Task: estimate the hybrid DFT (HSE06) result for the Li–Zn complex (Li(Al)–Zn(Al)) in wurtzite aluminum nitride (charge -1, spin 1, about Cs symmetry, nucleus: Al with 4 N at 1.86 to 1.91 Å, 4.63 Å from the atom with the most spin, mean of 4 alike) (remark: the isotropic part lacks core polarization).
Answer: ²⁷Al isotropic hyperfine coupling constant -14.0 MHz and ²⁷Al anisotropic hyperfine constant b (A∥ = a + 2b) 0.54 MHz